Within DFT-LDA, In1 Rh1 Ta4 (I422, #97) is found to have a volume of 17.4 Å³/atom.
Within SCAN+rVV10, Ba1 Lu2 O6 Sr2 (I4/mmm, #139) is found to have a calculated smallest direct gap of 2.841 eV.
Cd1 Mg2 S4 Zn1 (P3m1, #156) was studied in GGA-PBEsol, where its hole mass (harmonic mean over directions) equals 0.536 m_e, its shear modulus (Hill average) equals 20.24 GPa, its Young's modulus (Hill average) equals 54.84 GPa, its elastic constant C11 equals 91.04 GPa and its elastic constant C12 equals 51.14 GPa.
Hf3V2C3N2 (I4/mmm) (on the lattice of Hf3Nb2C3N2) was studied in r²SCAN, where its density of states within about 0.2 eV of the Fermi level equals 0.501 states/eV per atom, its shear modulus (Hill average) equals 148.7 GPa, its Young's modulus (Hill average) equals 354.6 GPa, its elastic constant C11 equals 433.7 GPa, its elastic constant C12 equals 96.26 GPa and its elastic constant C13 equals 89.84 GPa.
Within DFT-LDA, β-tetrathiafulvalene (C6H4S4) is found to have a calculated band gap of 1.60 eV.
Within r²SCAN, Pt4NiCu5 (C2/m) is found to have a formation energy of -0.14 eV/atom.
Ni1 P1 Sb1 Zr2 (P6_3/mmc, #194) was studied in r²SCAN, where its volume equals 18.4 Å³/atom.
Ge1 P1 Tl1 (P3m1, #156) was studied in OFR2, where its density of states within about 0.2 eV of the Fermi level equals 0.037 states/eV per atom.
Co2 Ir1 W1 (Cmcm, #63) was studied in PBEsol+SOC, where its magnetic moment equals 0.13 μB/atom.
Within GW (G0W0 from HSE06), CH3SiNO (Pnma, #62) (external pressure of 4 GPa) is found to have a calculated band gap of 8.90 eV.
FeNiAg2 (P4mm) (on the lattice of FeNiCu2) was studied in GGA-PBEsol, where its calculated band gap equals 0.00 eV.
Within r2SCAN+rVV10, Cd2 Ru1 Zn4 (I4/mmm, #139) is found to have a volume of 16.6 Å³/atom.